BaMg6In6 (Immm) was studied in r2SCAN, where its intensity reflection coefficient at 450 nm equals 75 %, its intensity reflection coefficient at 550 nm equals 74 %, its intensity reflection coefficient at 633 nm equals 72 % and its intensity reflection coefficient at 650 nm equals 72 %.

Ca2PuIr2 (Immm) was studied in r2SCAN, where its absolute local spin moment on Pu including SOC equals 4.25 μB and its absolute local spin moment on Ir including SOC equals 0.27 μB.

Ca5VN5 (Pbcm) was studied in r2SCAN, where its conduction-band density-of-states effective mass equals 0.73 m_0, its 300 K effective density of conduction-band states N_C equals 1.6e+19 cm⁻³, its E_CB2 − E_CB1 equals 0.14 eV, its effective mass of holes equals 3.0 m_0, its m_dh* equals 3.2 m_0 and its N_v at 300 K equals 1.5e+20 cm⁻³.

Within r2SCAN+rVV10, C20H22N2O10 (P-1) is found to have an effective mass of electrons at an angle of 18° to the normal of the (100) plane of 0.82 m_0 and an electron effective mass at 15° from the b axis of 2.4 m_0.

LaAuGa (Pnma) was studied in r2SCAN, where its unsigned quadrupole coupling constant (QCC) of Ga equals 29.3 MHz and its highest ν_NQR(Ga) equals 14.6 MHz.

Within r2SCAN, Ca2Pt4CuGa3 (P-4m2) is found to have an ε_2^inter(3 eV) of 8.9 and an ε_2^inter(5 eV) of 5.7.

NaCaCrCl6 (P-31c) was studied in r2SCAN+U+rVV10, where its average Bader volume per Na atom equals 9.5 Å^3, its average Bader volume per Ca atom equals 13.0 Å^3, its average Bader volume per Cr atom equals 9.2 Å^3 and its average Bader volume per Cl atom equals 31.0 Å^3.

Ni5B2 (C2/c) was studied in r2SCAN, where its ε_2^inter(0.5 eV) equals 97, its ε_2^inter(0.75 eV) equals 67, its ε_2^inter(1 eV) equals 46, its ε_2^inter(1.25 eV) equals 37, its ε_2^inter(1.5 eV) equals 27 and its ε_2^inter(2 eV) equals 16.

Rb2LiSn4 (P-1) was studied in r2SCAN, where its formation enthalpy equals -0.35 eV/atom.

CaZnOSe (Cmc2_1) was studied in r2SCAN, where its effective mass of electrons equals 0.26 m_0.

La2Pd4As3Te (P-4m2) was studied in r2SCAN, where its average La Bader charge equals 1.65 e, its average Pd Bader charge equals -0.46 e, its average As Bader charge equals -0.44 e and its average Te Bader charge equals -0.12 e.

ordered Ba0.5Sr1.5Pd (C2/m) was studied in r2SCAN+rVV10, where its average Ba Bader charge equals 0.89 e, its average Sr Bader charge equals 0.76 e and its average Pd Bader charge equals -1.59 e.

Within r2SCAN, the 121Sb Mössbauer resonance in half-Heusler HoNiSb is found to have an isomer shift (IS) at the Sb site relative to InSb of 2.23 mm/s and a nuclear quadrupole coupling constant of antimony of 0.00 mm/s.

MgMoF5 (C2/c) was studied in r2SCAN+U, where its unsigned quadrupole coupling constant (QCC) of Mo equals 4.93 MHz and its highest ν_NQR(Mo) equals 1.42 MHz.

Within r2SCAN+rVV10, Na2BaOTe (P4/mmm) is found to have a c-axis hole mass m_h,c of 0.29 m_0.

Within r2SCAN, Ta3Nb2W4 (C2/m) is found to have a second-order elastic constant C11 of 326 GPa, a second-order elastic constant C12 of 187 GPa, a second-order elastic constant C13 of 210 GPa, a second-order elastic constant C22 of 377 GPa, a second-order elastic constant C23 of 181 GPa and a second-order elastic constant C33 of 320 GPa.